compound  symmetry  method  result
tetragonal Na2HgGeSe4  I-42m  GGA-PBEsol  c13 13.80 GPa; c33 76.42 GPa; c44 8.30 GPa; νH 0.324; longitudinal acoustic velocity (polycrystalline average) 2.797 km/s; polycrystalline shear wave velocity 1.428 km/s
tetragonal AgCuAl2S4  I-42m  HISS  c13 63.56 GPa; c33 100.6 GPa; c44 37.54 GPa; νH 0.331; longitudinal acoustic velocity (polycrystalline average) 5.661 km/s; polycrystalline shear wave velocity 2.845 km/s
tetragonal BeAg2GeSe4  I-4  GGA-PBEsol  c13 53.50 GPa; c33 72.77 GPa; c44 22.38 GPa; νH 0.358; longitudinal acoustic velocity (polycrystalline average) 3.972 km/s; polycrystalline shear wave velocity 1.867 km/s
tetragonal MgRuPd2  P4/mmm  GGA-PBEsol  c13 156.2 GPa; c33 226.1 GPa; c44 94.98 GPa; νH 0.352; longitudinal acoustic velocity (polycrystalline average) 5.085 km/s; polycrystalline shear wave velocity 2.427 km/s
CsGeH3  R3m  GGA-PBEsol  c13 6.18 GPa; c33 29.07 GPa; c44 5.82 GPa; νH 0.268; longitudinal acoustic velocity (polycrystalline average) 2.354 km/s; polycrystalline shear wave velocity 1.325 km/s
GaSbSe4  P-42c  optB88-vdW  c13 9.28 GPa; c33 20.55 GPa; c44 6.57 GPa; νH 0.343
hexagonal AgCuGa  P-6m2  HSE  c13 57.04 GPa; c33 140.6 GPa; c44 23.18 GPa; νH 0.335; longitudinal acoustic velocity (polycrystalline average) 4.033 km/s; polycrystalline shear wave velocity 2.008 km/s
rhombohedral BaPdSi2  R-3m  GGA-PBEsol  c13 41.94 GPa; c33 105.2 GPa; c44 44.46 GPa; free-carrier plasma energy averaged over all directions 4.133 eV; free-carrier plasma energy in the ab plane 4.646 eV; Drude plasma frequency for light polarized along c 2.841 eV